Relaxed structures from a DFT study of Zn on Hf's site near the interface of amorphous HfO2 on amorphous In3GaZn2O8

They can include metastable forms and reference structures, such as a clean host or a free molecule. Learned potentials proposed many of the starting structures, and made any amorphous part.

A periodic cell (Ga10Hf39In30O160Zn21, charge +2), relaxed in r2SCAN:
260
Lattice="11 0 0 0 11 0 0 0 26.6804" pbc="T T T"
O 4.368 5.724 0.332
In 1.737 9.244 0.283
O 5.093 10.982 0.505
Ga 0.834 4.074 0.745
O 3.486 8.246 0.728
O 10.508 5.382 0.902
In 9.624 1.821 0.951
Zn 5.077 1.852 1.069
O 0.418 7.765 1.122
O 7.006 5.282 1.425
Zn 6.911 7.378 1.438
O 7.44 9.647 1.485
O 8.86 7.326 1.565
In 9.632 9.376 1.8
O 0.578 2.602 1.907
O 0.716 10.186 1.93
In 1.872 0.939 2.006
O 1.942 5.03 1.997
In 4.865 9.487 1.961
In 3.668 6.485 2.11
Zn 7.232 0.395 2.296
In 8.887 5.251 2.329
O 3.569 2.147 2.397
Ga 0.745 6.446 2.411
O 9.249 0.394 2.48
O 6.411 2.245 2.519
Zn 5.928 4.098 2.456
O 9.138 3.186 2.759
O 5.394 7.59 2.772
O 3.139 10.395 2.949
Zn 3.025 3.775 3.295
O 2.132 7.314 3.308
O 4.599 4.997 3.477
O 5.795 10.68 3.547
O 10.519 5.892 3.664
Zn 4.276 0.864 3.793
In 1.576 9.223 3.752
O 10.289 9.066 3.903
Zn 7.758 2.405 3.953
In 10.987 3.391 3.962
O 0.697 1.278 4.247
O 7.902 5.605 4.231
In 9.972 0.108 4.514
In 5.78 6.551 4.659
In 9.257 7.355 4.678
O 1.862 3.866 4.821
O 8.027 0.659 4.932
O 7.293 8.056 4.907
In 6.647 9.911 5.317
O 3.512 1.351 5.444
O 9.809 3.653 5.646
O 7.073 3.065 5.666
O 3.874 6.871 5.739
Ga 8.102 4.627 5.837
O 1.89 9.184 5.821
In 1.554 1.296 6.203
In 2.622 5.231 6.2
O 6.317 5.452 6.349
O 4.759 9.687 6.367
O 10.721 0.06 6.52
O 9.915 7.944 6.557
Ga 3.406 8.415 6.604
Ga 4.254 0.408 6.844
Zn 5.503 3.56 6.819
In 7.646 1.396 6.935
Zn 0.33 9.185 6.972
O 7.489 10.326 7.19
O 5.576 1.548 7.381
O 8.807 5.324 7.442
O 3.823 4.166 7.476
O 1.028 5.531 7.458
In 10.567 3.995 7.664
O 2.737 0.369 7.865
O 0.855 2.299 7.94
Ga 9.145 7.071 7.932
O 9.089 2.297 8.072
Zn 6.462 6.023 8.143
O 2.975 8.069 8.416
In 10.349 0.572 8.557
O 6.361 4.028 8.772
O 7.548 7.562 8.757
O 0.551 9.744 8.882
Zn 1.425 6.674 8.977
In 7.04 9.677 9.079
O 10.408 6.999 9.28
Zn 5.414 1.298 9.37
Zn 2.128 2.028 9.373
In 4.36 4.45 9.505
In 2.673 9.924 9.461
O 4.95 10.372 9.609
O 7.28 1.087 9.663
In 8.03 3.288 9.708
O 9.096 9.993 9.713
O 10.026 4.222 9.809
O 5.34 6.395 9.753
O 4.011 2.45 9.886
O 2.692 5.604 10.207
Ga 10.533 8.759 10.251
O 10.417 1.203 10.525
In 3.74 7.344 10.681
O 1.325 7.897 10.734
O 2.324 0.505 10.755
Ga 9.786 5.887 10.785
In 6.984 7.066 11.048
In 8.512 0.473 11.227
O 1.653 2.972 11.217
O 7.978 5.24 11.178
O 6.676 9.132 11.179
O 9.153 7.634 11.32
In 10.59 3.045 11.621
O 3.522 9.158 11.582
Ga 5.144 10.136 11.578
O 8.45 2.6 11.713
Zn 0.729 0.342 11.764
In 3.608 1.946 11.912
In 2.072 4.809 12.101
O 10.812 9.655 12.072
O 5.487 0.924 12.241
O 4.082 4.056 12.164
O 10.901 5.244 12.164
O 5.204 6.816 12.453
Zn 7.871 4.076 12.78
In 1.321 8.284 12.787
In 9.111 8.709 13.109
O 8.216 10.708 13.14
O 10.871 1.495 13.16
Ga 4.953 5.184 13.285
O 2.245 6.467 13.46
O 2.747 0.99 13.598
O 5.212 9.891 13.634
O 9.616 3.976 13.922
O 6.455 4.336 13.926
O 10.649 7.481 13.914
O 7.584 7.615 13.925
Zn 5.739 8.049 13.925
O 1.29 3.848 14.002
Hf 6.321 0.507 14.243
Zn 9.64 0.694 14.431
Hf 0.081 5.558 14.387
Zn 3.436 10.266 14.39
Hf 1.346 1.92 14.6
O 2.134 8.822 14.699
O 9.685 3.092 14.997
O 4.24 5.352 15.016
O 5.207 2.017 15.13
O 8.026 0.713 15.406
Hf 3.041 7.014 15.396
O 0.349 0.231 15.477
Zn 8.009 6.73 15.534
O 4.8 8.053 15.648
O 9.603 5.694 15.804
Hf 5.732 3.99 15.866
O 1.374 5.973 15.979
O 5.767 10.783 16.111
O 2.4 2.379 16.246
O 3.014 10.766 16.273
O 6.682 5.626 16.514
O 7.391 2.982 16.588
Zn 9.018 4.034 16.585
Hf 1.245 9.844 16.675
Hf 4.277 1.231 16.872
O 7.603 8.055 16.987
Hf 5.761 9.005 17.177
O 2.482 7.903 17.333
O 10.753 8.283 17.335
Hf 7.785 1.044 17.366
O 4.511 3.474 17.381
O 0.15 4.141 17.574
O 9.474 10.724 17.643
Hf 2.006 3.373 17.921
Hf 0.795 6.572 17.855
O 8.58 4.773 18.235
O 5.893 1.325 18.285
O 9.249 2.086 18.286
Hf 8.996 8.861 18.312
Hf 6.943 6.131 18.439
O 5.282 7.475 18.456
O 4.461 9.981 18.504
O 7.194 10.104 18.502
O 1.249 10.698 18.471
O 3.323 1.875 18.678
O 2.22 5.219 18.794
O 0.876 2.171 19.139
Hf 10.448 0.591 19.264
Hf 10.088 3.713 19.372
O 5.905 4.859 19.402
Hf 3.586 8.227 19.412
Hf 5.185 3.025 19.463
O 10.68 5.917 19.512
O 8.313 7.268 19.492
O 1.466 7.723 19.709
O 10.008 9.506 19.976
Hf 5.893 10.757 20.042
Hf 2.47 0.716 20.124
O 6.806 2.445 20.468
O 8.644 4.561 20.592
O 4.495 1.083 20.732
O 9.791 2.005 20.717
Hf 1.525 5.786 20.721
O 3.605 6.663 20.713
O 2.677 9.737 20.732
O 5.058 9.095 20.895
O 0.597 0.212 21.026
O 0.443 4.034 21.043
O 4.228 3.711 21.143
Hf 9.296 6.375 21.123
Hf 0.669 9.104 21.218
O 7.325 10.668 21.39
O 2.267 1.953 21.742
O 0.108 7.001 21.884
Hf 7.533 3.466 21.96
Hf 0.271 2.166 22.116
O 8.04 7.62 22.097
Hf 4.416 5.505 22.222
O 6.426 5.179 22.374
O 2.269 5.633 22.581
Hf 3.903 9.134 22.609
Hf 4.139 2.169 22.666
Hf 8.191 9.537 22.683
O 1.96 8.576 22.823
O 10.214 9.411 22.795
O 8.882 5.319 22.993
O 4.173 0.041 23.111
O 6.21 2.364 23.206
O 8.929 2.601 23.265
O 4.827 7.369 23.27
O 4.064 4.067 23.634
O 0.582 0.686 23.733
O 0.448 3.272 23.827
Hf 7.269 6.573 23.787
Hf 1.371 6.884 23.867
O 7.265 8.636 24.275
O 8.615 10.917 24.26
O 3.216 1.849 24.567
Hf 9.725 4.223 24.552
Hf 7.525 1.705 24.665
Hf 10.506 10.249 24.709
O 6.132 0.195 24.907
O 10.952 5.908 24.906
O 3.767 9.192 24.851
O 5.783 5.8 25.002
O 2.82 6.312 25.078
O 0.593 8.504 25.25
Hf 4.127 0.119 25.261
Hf 1.173 1.895 25.277
O 8.456 6.215 25.425
O 8.034 3.512 25.463
Hf 3.86 4.305 25.606
Hf 4.515 7.378 25.6
Hf 7.277 9.9 26.09
O 10.854 0.553 26.218
O 10.589 3.114 26.193
O 9.286 9.138 26.215
O 5.297 3.129 26.344
O 2.166 3.51 26.285
Zn 6.749 4.661 26.308
Hf 10.04 7.112 26.355
O 2.396 0.3 26.514
O 7.929 0.965 26.633
O 6.053 8.287 26.583

A periodic cell (Ga10Hf39In30O160Zn21, charge +2), relaxed in r2SCAN:
260
Lattice="11 0 0 0 11 0 0 0 26.6804" pbc="T T T"
O 4.381 5.71 0.344
In 1.743 9.234 0.292
O 5.093 10.975 0.522
O 3.492 8.234 0.74
Ga 0.844 4.063 0.752
O 10.52 5.374 0.917
In 9.63 1.813 0.952
Zn 5.067 1.847 1.079
O 0.419 7.76 1.136
O 7.007 5.274 1.429
Zn 6.917 7.368 1.443
O 7.448 9.631 1.488
O 8.864 7.317 1.583
In 9.64 9.37 1.803
O 0.578 2.597 1.916
O 0.723 10.18 1.938
In 1.873 0.934 2.028
O 1.947 5.017 2.011
In 4.866 9.479 1.974
In 3.669 6.474 2.115
Zn 7.231 0.391 2.272
In 8.887 5.243 2.332
O 3.569 2.143 2.409
Ga 0.746 6.434 2.419
O 9.246 0.389 2.485
O 6.409 2.24 2.523
Zn 5.924 4.095 2.461
O 9.135 3.18 2.763
O 5.398 7.582 2.776
O 3.146 10.389 2.966
Zn 3.026 3.766 3.319
O 2.134 7.302 3.319
O 4.598 4.992 3.49
O 5.812 10.675 3.549
O 10.52 5.879 3.675
Zn 4.293 0.859 3.8
In 1.578 9.213 3.756
O 10.291 9.068 3.903
Zn 7.755 2.395 3.953
In 10.983 3.397 3.961
O 0.708 1.28 4.235
O 7.894 5.617 4.227
In 9.979 0.113 4.517
In 5.777 6.56 4.664
In 9.254 7.36 4.672
O 1.857 3.851 4.848
O 8.034 0.666 4.948
O 7.29 8.062 4.933
In 6.657 9.923 5.338
O 3.538 1.382 5.444
O 9.794 3.65 5.643
O 7.063 3.076 5.661
O 3.876 6.886 5.749
Ga 8.095 4.638 5.828
O 1.89 9.189 5.823
In 1.567 1.351 6.187
In 2.621 5.246 6.207
O 6.305 5.456 6.355
O 4.758 9.716 6.366
O 10.73 0.099 6.519
O 9.908 7.99 6.537
Ga 3.412 8.438 6.602
Zn 5.502 3.574 6.817
Ga 4.264 0.439 6.854
In 7.651 1.422 6.941
Zn 0.325 9.221 6.962
O 7.473 10.361 7.222
O 5.582 1.577 7.41
O 8.808 5.375 7.405
O 1.016 5.569 7.441
O 3.819 4.167 7.476
In 10.555 4.027 7.652
O 2.731 0.405 7.85
O 0.856 2.34 7.925
Ga 9.125 7.125 7.909
O 9.085 2.319 8.086
Zn 6.477 6.05 8.15
O 2.981 8.104 8.419
In 10.361 0.611 8.562
O 7.539 7.606 8.743
O 6.366 4.055 8.755
O 0.533 9.77 8.87
Zn 1.389 6.712 8.965
In 7.043 9.704 9.116
Zn 2.145 2.057 9.347
O 10.382 7.052 9.26
Zn 5.419 1.327 9.409
In 2.646 9.962 9.441
In 4.381 4.459 9.509
O 4.944 10.402 9.606
O 7.282 1.178 9.747
In 8.018 3.326 9.729
O 9.084 10.056 9.741
O 10 4.269 9.771
O 5.358 6.412 9.76
O 4.01 2.47 9.911
O 2.702 5.639 10.134
Ga 10.523 8.809 10.263
O 10.45 1.243 10.532
In 3.741 7.385 10.606
O 2.305 0.534 10.723
Ga 9.761 5.945 10.748
O 1.298 7.903 10.722
O 7.957 5.291 11.127
In 6.96 7.103 11.112
O 1.646 3.005 11.161
O 6.621 9.151 11.198
In 8.562 0.557 11.272
O 9.148 7.688 11.327
In 10.604 3.105 11.57
O 3.474 9.173 11.556
Ga 5.09 10.169 11.576
O 8.491 2.714 11.776
Zn 0.785 0.423 11.863
In 3.54 1.965 11.954
In 2.085 4.855 12.003
O 4.058 4.075 12.138
O 10.947 5.292 12.055
O 10.835 9.718 12.053
O 5.415 0.937 12.257
O 5.136 6.816 12.461
Zn 7.825 4.197 12.785
In 1.365 8.368 12.766
O 10.742 1.528 13.13
In 9.116 8.775 13.121
O 8.177 10.747 13.139
Ga 4.878 5.188 13.315
O 2.168 6.469 13.442
O 2.48 0.991 13.524
O 5.1 9.907 13.64
O 7.534 7.652 13.845
O 1.235 3.902 13.903
O 6.371 4.31 13.921
O 10.661 7.602 13.922
Zn 5.668 8.083 13.893
O 9.301 4.896 13.952
Hf 0.176 5.681 14.225
Hf 6.266 0.465 14.25
Zn 3.294 10.397 14.348
Zn 9.585 0.813 14.53
Hf 1.103 2.059 14.702
O 2.185 8.793 14.705
O 4.153 5.311 15.029
O 5.139 1.958 15.108
O 0.345 0.034 15.387
O 7.96 0.576 15.441
O 10.191 2.519 15.43
O 9.308 5.328 15.353
Zn 7.794 6.694 15.446
Hf 3.045 7.007 15.429
O 4.835 7.987 15.661
Hf 5.744 3.918 15.872
O 1.265 6.058 15.961
O 5.726 10.732 16.126
O 2.369 2.343 16.228
O 3.003 10.73 16.291
O 7.377 2.906 16.538
O 6.586 5.61 16.494
Zn 9.312 3.668 16.635
Hf 1.223 9.823 16.642
Hf 4.27 1.167 16.869
O 7.654 7.991 16.962
Hf 5.79 8.939 17.189
Hf 7.775 1.017 17.378
O 4.481 3.418 17.382
O 2.559 7.8 17.379
O 10.767 8.23 17.357
O 0.203 4.153 17.552
O 9.477 10.719 17.672
Hf 2.066 3.322 17.926
Hf 0.857 6.56 17.9
O 8.723 4.82 18.026
O 5.895 1.271 18.299
O 9.236 2.106 18.305
Hf 9.013 8.829 18.318
Hf 7.048 6.031 18.401
O 5.352 7.428 18.488
O 4.482 9.919 18.515
O 7.204 10.047 18.497
O 1.236 10.695 18.469
O 3.326 1.808 18.68
O 2.236 5.16 18.82
O 0.878 2.178 19.14
Hf 10.465 0.58 19.267
O 5.987 4.761 19.342
Hf 10.108 3.724 19.394
Hf 3.646 8.169 19.427
Hf 5.203 2.97 19.469
O 10.711 5.884 19.541
O 8.356 7.223 19.487
O 1.502 7.685 19.735
O 10.028 9.473 19.981
Hf 5.904 10.716 20.042
Hf 2.478 0.668 20.133
O 6.818 2.378 20.481
O 8.645 4.542 20.577
O 4.502 1.036 20.741
O 9.807 1.998 20.726
O 3.635 6.596 20.723
O 2.693 9.701 20.741
Hf 1.548 5.75 20.753
O 5.074 9.057 20.917
O 0.605 0.187 21.033
O 4.265 3.684 21.149
O 0.454 4.012 21.074
Hf 9.309 6.339 21.141
Hf 0.683 9.072 21.222
O 7.347 10.629 21.378
O 2.282 1.928 21.743
Hf 7.556 3.435 21.945
O 0.126 6.973 21.903
Hf 0.287 2.14 22.124
O 8.049 7.593 22.099
Hf 4.439 5.475 22.252
O 6.448 5.152 22.375
O 2.287 5.609 22.611
Hf 3.911 9.115 22.622
Hf 4.154 2.138 22.67
Hf 8.207 9.509 22.683
O 1.97 8.556 22.837
O 10.227 9.386 22.804
O 8.897 5.307 23.016
O 4.188 0.019 23.125
O 6.224 2.341 23.212
O 8.938 2.581 23.27
O 4.83 7.349 23.285
O 4.073 4.032 23.647
O 0.597 0.663 23.742
O 0.459 3.247 23.838
Hf 7.287 6.547 23.796
Hf 1.378 6.868 23.881
O 7.281 8.612 24.279
O 8.621 10.896 24.265
O 3.223 1.822 24.575
Hf 9.738 4.2 24.554
Hf 7.532 1.688 24.667
Hf 10.515 10.231 24.714
O 6.139 0.175 24.92
O 10.958 5.89 24.92
O 3.771 9.174 24.866
O 5.787 5.775 25.001
O 2.826 6.294 25.097
Hf 4.134 0.101 25.275
Hf 1.185 1.875 25.288
O 0.601 8.487 25.261
O 8.049 3.489 25.474
O 8.455 6.203 25.453
Hf 3.87 4.29 25.617
Hf 4.523 7.36 25.606
Hf 7.29 9.878 26.088
O 10.857 0.538 26.224
O 10.602 3.103 26.203
O 9.296 9.123 26.223
O 2.179 3.491 26.298
Zn 6.764 4.647 26.31
O 5.308 3.115 26.352
Hf 10.046 7.095 26.364
O 2.401 0.287 26.526
O 7.934 0.944 26.645
O 6.062 8.272 26.586

A periodic cell (Ga10Hf39In30O160Zn21, charge +2), relaxed in r2SCAN:
260
Lattice="11 0 0 0 11 0 0 0 26.6804" pbc="T T T"
O 4.359 5.732 0.311
In 1.727 9.241 0.259
O 5.066 0.015 0.514
Ga 0.835 4.078 0.745
O 3.481 8.254 0.711
In 9.629 1.825 0.948
O 10.503 5.387 0.904
Zn 5.036 1.884 1.075
O 0.397 7.778 1.12
O 7.011 5.304 1.412
Zn 6.905 7.393 1.429
O 7.424 9.632 1.465
O 8.847 7.329 1.556
In 9.624 9.376 1.782
O 0.575 2.606 1.915
In 4.847 9.503 1.949
O 0.7 10.208 1.901
In 1.88 0.951 1.976
O 1.939 5.051 1.982
In 3.66 6.5 2.092
Zn 7.199 0.429 2.176
In 8.883 5.255 2.342
O 3.562 2.162 2.421
Zn 5.921 4.122 2.431
Ga 0.732 6.453 2.409
O 9.208 0.392 2.47
O 6.422 2.273 2.497
O 9.135 3.191 2.782
O 5.389 7.608 2.755
O 3.128 10.413 2.934
Zn 3.022 3.803 3.297
O 2.119 7.341 3.286
O 4.605 5.018 3.462
O 5.801 10.717 3.506
O 10.495 5.926 3.663
In 1.534 9.248 3.702
Zn 4.25 0.857 3.822
O 10.252 9.082 3.886
Zn 7.722 2.414 3.966
In 10.992 3.373 3.987
O 0.682 1.268 4.26
O 7.879 5.618 4.252
In 9.935 0.12 4.508
In 5.763 6.572 4.66
In 9.234 7.377 4.684
O 1.851 3.952 4.795
O 7.272 8.085 4.914
O 8.002 0.698 4.964
In 6.639 9.953 5.306
O 3.505 1.358 5.479
O 7.056 3.099 5.704
O 9.798 3.652 5.659
O 3.838 6.915 5.672
O 1.849 9.326 5.758
Ga 8.108 4.646 5.858
In 1.542 1.137 6.217
In 2.613 5.269 6.215
O 4.743 9.725 6.314
O 6.293 5.491 6.388
O 10.65 0.04 6.521
Ga 3.355 8.479 6.512
O 9.912 7.924 6.568
Ga 4.271 0.43 6.887
Zn 5.515 3.608 6.88
In 7.648 1.431 6.98
Zn 0.32 9.174 6.98
O 7.432 10.367 7.219
O 5.569 1.605 7.427
O 3.843 4.245 7.51
O 8.814 5.314 7.457
O 1.037 5.51 7.509
In 10.575 3.968 7.687
O 2.752 0.303 7.898
O 0.862 2.248 7.923
Ga 9.156 7.046 7.956
O 9.084 2.327 8.126
Zn 6.369 6.07 8.202
O 2.832 8.084 8.245
In 10.342 0.588 8.57
O 6.33 4.098 8.828
O 7.547 7.551 8.776
O 0.505 9.764 8.867
Zn 1.476 6.712 9.004
In 7.041 9.661 9.106
Zn 2.175 1.906 9.315
O 10.419 7.015 9.307
Zn 5.422 1.31 9.432
In 2.659 9.773 9.509
In 4.309 4.474 9.584
O 5.011 10.373 9.607
O 9.061 10.044 9.743
O 7.285 1.247 9.761
In 8 3.375 9.808
O 10.036 4.253 9.818
O 3.99 2.449 9.893
O 5.278 6.445 9.856
O 2.635 5.629 10.278
Ga 10.521 8.803 10.26
O 10.463 1.198 10.542
O 2.339 0.447 10.71
O 1.343 8.006 10.7
Ga 9.806 5.911 10.825
In 7.016 7.076 11.046
O 8.011 5.263 11.227
In 3.764 7.168 11.164
O 6.715 9.141 11.232
In 8.548 0.56 11.261
O 1.659 2.941 11.258
O 9.184 7.672 11.351
In 10.607 3.054 11.577
O 3.559 9.15 11.578
Ga 5.162 10.124 11.579
Zn 0.819 0.389 11.846
O 8.514 2.7 11.842
In 3.565 1.931 11.936
O 4.058 4.076 12.117
O 10.845 9.689 12.09
O 5.434 0.902 12.247
In 2.021 4.776 12.189
O 10.856 5.22 12.234
O 5.422 6.758 12.575
In 1.342 8.312 12.791
Zn 8.075 4.228 12.997
O 10.79 1.471 13.128
In 9.177 8.759 13.147
O 2.626 6.604 13.177
O 8.253 10.767 13.154
Ga 5.002 5.091 13.296
O 2.531 0.949 13.516
O 5.212 9.863 13.663
O 6.395 4.07 13.86
O 10.73 7.459 13.896
O 1.156 3.897 14.033
Zn 5.891 8.057 14.016
O 7.738 7.696 14.098
Hf 6.29 0.484 14.246
Zn 3.37 10.338 14.309
Zn 9.568 0.816 14.462
Hf 10.931 5.556 14.498
O 9.094 4.767 14.57
Hf 1.145 1.959 14.714
O 2.206 8.778 14.673
O 4.268 5.3 14.998
O 5.137 1.938 15.104
O 0.414 0.001 15.37
O 7.99 0.582 15.424
Hf 3.14 7.007 15.353
O 10.225 2.341 15.505
Zn 8.242 6.563 15.548
O 4.883 8.005 15.675
Hf 5.8 3.928 15.841
O 1.492 5.945 15.862
O 5.809 10.758 16.149
O 2.417 2.3 16.215
O 3.097 10.711 16.249
O 6.73 5.599 16.403
O 10.023 6.215 16.388
O 7.399 2.872 16.527
Zn 9.285 3.709 16.463
Hf 1.327 9.791 16.666
Hf 4.305 1.178 16.862
O 7.637 7.991 17.02
Hf 5.816 8.963 17.196
O 2.523 7.861 17.302
Hf 7.788 1.008 17.386
O 4.521 3.417 17.351
O 10.847 8.392 17.384
O 0.18 4.064 17.455
Hf 0.692 6.511 17.685
O 9.482 10.733 17.654
Hf 2.073 3.32 17.88
O 8.689 4.732 18.006
O 5.909 1.276 18.314
Hf 7.028 6.104 18.325
Hf 9.032 8.85 18.295
O 9.199 2.073 18.368
O 5.325 7.419 18.452
O 4.483 9.928 18.512
O 7.222 10.061 18.524
O 1.285 10.721 18.465
O 3.341 1.843 18.676
O 2.164 5.178 18.712
O 0.879 2.188 19.115
Hf 10.468 0.579 19.264
Hf 10.119 3.691 19.349
O 6.024 4.771 19.26
Hf 5.214 2.984 19.438
Hf 3.584 8.176 19.354
O 10.69 5.861 19.451
O 8.371 7.212 19.453
O 1.466 7.717 19.705
O 10.005 9.509 19.985
Hf 5.904 10.71 20.048
Hf 2.493 0.676 20.112
O 6.815 2.422 20.485
O 8.65 4.513 20.534
Hf 1.53 5.784 20.641
O 3.617 6.585 20.628
O 4.515 1.05 20.732
O 9.829 1.989 20.738
O 2.704 9.701 20.717
O 5.079 9.054 20.907
O 0.632 0.195 21.019
O 0.447 4.031 21.035
O 4.27 3.705 21.106
Hf 9.305 6.324 21.082
Hf 0.684 9.076 21.188
O 7.338 10.658 21.396
O 2.296 1.953 21.718
O 0.101 6.98 21.846
Hf 7.56 3.464 21.95
Hf 0.312 2.165 22.102
O 8.065 7.589 22.069
Hf 4.406 5.496 22.194
O 6.426 5.173 22.338
O 2.269 5.63 22.526
Hf 4.158 2.159 22.646
Hf 3.905 9.134 22.589
Hf 8.214 9.507 22.656
O 1.962 8.558 22.808
O 10.231 9.397 22.791
O 8.871 5.275 22.973
O 4.176 0.04 23.108
O 6.221 2.365 23.215
O 4.805 7.355 23.249
O 8.922 2.585 23.284
O 4.057 4.059 23.608
O 0.603 0.677 23.727
O 0.449 3.266 23.826
Hf 7.276 6.548 23.753
Hf 1.367 6.86 23.818
O 7.274 8.609 24.245
O 8.61 10.891 24.262
Hf 9.72 4.21 24.549
O 3.227 1.853 24.563
Hf 7.525 1.698 24.66
Hf 10.516 10.243 24.688
O 3.765 9.191 24.843
O 6.133 0.179 24.908
O 10.953 5.897 24.889
O 5.785 5.793 24.978
O 2.819 6.296 25.043
O 0.592 8.492 25.236
Hf 4.127 0.119 25.253
Hf 1.175 1.894 25.27
O 8.461 6.193 25.405
O 8.043 3.487 25.492
Hf 3.855 4.302 25.581
Hf 4.508 7.37 25.57
Hf 7.291 9.871 26.041
O 10.842 0.559 26.204
O 10.597 3.117 26.197
O 9.291 9.125 26.203
O 5.296 3.145 26.345
O 2.172 3.503 26.291
Zn 6.754 4.669 26.293
Hf 10.044 7.099 26.335
O 2.386 0.301 26.502
O 6.054 8.285 26.555
O 7.918 0.939 26.656
